First-principles data

With r2SCAN+rVV10, we obtain for a surface Ru atom (bonded to 9 Ru, and to N of the adsorbate; 1.2 Å below the adsorbate-free surface's top heavy atom) beside intact adsorbed tBuNH2 on Ru(0001) surface with a 1/4 ML p(2×2) oxygen adlayer in hcp hollow sites (coverage 0.99 per nm²) a shortest bond length Ru-Ru of 2.60 Å, a longest bond length Ru-Ru of 2.72 Å and a bond length Ru-N (to the adsorbate) of 2.25 Å.